DFT results

We ran DFT-r2SCAN on InGa5Al2P2As6 (space group Fmm2) and found that its ρ_calc is 4.686 g/cm3, its mean distance to the closest neighbouring atom is 2.438 Å, its unit-cell edge length a is 8.021 Å, its length of lattice vector b is 8.022 Å, its c lattice constant is 22.67 Å and its mean bond length at the In site for 4-fold coordination is 2.591 Å.
When monoclinic CoNi3Cu10 (space group C2) is calculated with DFT-PBEsol, the ρ_calc is 9.379 g/cm3, the mean distance to the closest neighbouring atom is 2.478 Å, the unit-cell edge length a is 4.331 Å, the length of lattice vector b is 17.48 Å, the c lattice constant is 4.331 Å and the conventional unit cell angle β is 109.9 degrees.
We ran DFT-r2SCAN on tetragonal Cr5MoGe2 (space group P-4m2) and found that its ρ_calc is 8.433 g/cm3, its mean distance to the closest neighbouring atom is 2.347 Å, its unit-cell edge length a is 4.596 Å, its c lattice constant is 4.673 Å, its mean bond length at the Cr site for 14-fold coordination is 2.685 Å and its mean bond length at the Mo site for 14-fold coordination is 2.692 Å.
We ran DFT-r2SCAN on monoclinic Ga4SbAs3 (space group Cm) and found that its ρ_calc is 5.357 g/cm3, its mean distance to the closest neighbouring atom is 2.480 Å, its unit-cell edge length a is 15.20 Å, its length of lattice vector b is 4.079 Å, its c lattice constant is 7.063 Å and its conventional unit cell angle β is 117.7 degrees.
We ran DFT-r2SCAN on tetragonal Hf8Mo3WPb4 (space group I4/mmm) and found that its ρ_calc is 13.94 g/cm3, its mean distance to the closest neighbouring atom is 2.943 Å, its unit-cell edge length a is 7.062 Å, its c lattice constant is 13.03 Å, its mean bond length at the Mo site for 8-fold coordination is 2.905 Å and its mean bond length at the W site for 8-fold coordination is 2.903 Å.
When orthorhombic Li4CaSc3 (space group Cmmm) is calculated with DFT-PBEsol, the ρ_calc is 1.864 g/cm3, the mean distance to the closest neighbouring atom is 3.008 Å, the unit-cell edge length a is 7.185 Å, the length of lattice vector b is 10.06 Å, the c lattice constant is 4.993 Å and the mean bond length at the Ca site for 8-fold coordination is 3.087 Å.
We ran DFT-r2SCAN on HfZrRh2Cu2Zn2 (space group C222) and found that its ρ_calc is 10.16 g/cm3, its mean distance to the closest neighbouring atom is 2.735 Å, its mean bond length at the Hf site for 12-fold coordination is 2.764 Å and its mean bond length at the Zr site for 12-fold coordination is 2.774 Å.
When orthorhombic CsAg2BrCl2 (space group Cmcm) is calculated with DFT-r2SCAN, the ρ_calc is 4.328 g/cm3, the mean distance to the closest neighbouring atom is 2.771 Å, the unit-cell edge length a is 9.859 Å, the length of lattice vector b is 13.47 Å, the c lattice constant is 5.771 Å and the mean bond length at the Br site for 2-fold coordination is 2.829 Å.
We ran DFT-PBEsol on φ-AgIn2 (space group I4/mcm) and found that its ρ_calc is 8.582 g/cm3, its mean distance to the closest neighbouring atom is 2.902 Å and its mean bond length at the Ag site for 10-fold coordination is 2.912 Å.
When monoclinic AlB2SbAs2 (space group Cm) is calculated with DFT-PBEsol, the ρ_calc is 5.108 g/cm3, the mean distance to the closest neighbouring atom is 2.171 Å and the mean bond length at the Sb site for 2-fold coordination is 2.336 Å.
We ran DFT-r2SCAN on monoclinic Zr3TiSi4O16 (space group C2) and found that its ρ_calc is 4.959 g/cm3, its mean distance to the closest neighbouring atom is 1.726 Å, its unit-cell edge length a is 6.646 Å, its length of lattice vector b is 10.46 Å, its c lattice constant is 6.646 Å and its conventional unit cell angle β is 90.01 degrees.
We ran DFT-r2SCAN on tetragonal CaIrAl3Ga3 (space group P4mm) and found that its ρ_calc is 5.775 g/cm3, its mean distance to the closest neighbouring atom is 2.594 Å, its unit-cell edge length a is 4.227 Å, its c lattice constant is 8.407 Å, its mean bond length at the Ga site for 5-fold coordination is 2.630 Å and its mean bond length at the Al site for 5-fold coordination is 2.608 Å.